trigonal TiMoSSe₃ (space group P3m1, trigonal), neutral titanium vacancy defect (VTi) (next to 6 Se), 36-atom host supercell / PBE+D3(BJ) / mean radial displacement of the defect's first coordination shell (positive outward) -0.152 Å / maximum displacement of a host atom from its unrelaxed position 0.203 Å
cubic thorium boride ThB₆ (space group Pm3̄m, cubic), substitutional hafnium impurity at the thorium site (HfTh), 1/4 substitution / PBEsol (remark: doubtful) / substitutional energy 3.17 eV
orthorhombic hafnium titanium silicide HfTiSi₂(110) surface (space group Pmc2₁, orthorhombic), 9.0 Å thick film / LDA / work function φ 3.64 eV
trigonal zirconium tungsten molybdenum sulfide Zr₂WMoS₈ (space group P3m1, trigonal), neutral sulfur vacancy defect (VS) (site 6 of 8), 36-atom host supercell / LDA / near-Fermi-level density of states (DOS, window half-width ≈ 0.4 eV) 0.273 states/eV per atom
orthorhombic RbBF₄ (space group Cmcm, orthorhombic) / PBEsol / lattice parameter a 7.757 Å / unit cell dimension b 7.071 Å / cell length c 7.945 Å
B2 CoAl(110) surface (space group Pm3̄m, cubic), 3.9 Å thick film / PBE (remark: doubtful: it includes the strain energy of another functional's geometry) / surface formation energy 2.22 J/m²
monoclinic TaMoS₂Se₂ (space group Cm, monoclinic), isolated sheet, 2 monolayers / LDA / near-Fermi-level density of states (DOS, window half-width ≈ 0.2 eV) 0.544 states/eV per atom
monoclinic gallium aluminum nitride GaAl₂N₃ (space group Cm, monoclinic), neutral nitrogen vacancy defect (VN) (site 3 of 6), relative to the pure elements, supercell of 36 atoms / r2SCAN / defect formation enthalpy ΔHf 5.92 eV
monoclinic SnSiO₄ (space group Pc, monoclinic), substitutional aluminum impurity at the silicon site (AlSi), 1/4 substitution / revTPSS / net spin magnetisation per cell 1 Bohr magnetons / maximum site-projected spin moment 0.387 Bohr magnetons
tetragonal In₂SbBi (space group P4mm, tetragonal), substitutional tin impurity at the antimony site (SnSb), 25% Sn doping / revPBE / near-Fermi-level density of states (DOS, window half-width ≈ 0.4 eV) 0.412 states/eV per atom
Al3InN4 (space group Pmmm) / PET-OMAD-S (machine-learned potential) / formation energy per atom -0.85 eV per atom
orthorhombic Zr₂RuPtNi₂Si₄ (space group C222, orthorhombic) / MACE-MPA-0 (machine-learned potential) / atomic volume 14.8 A^3/atom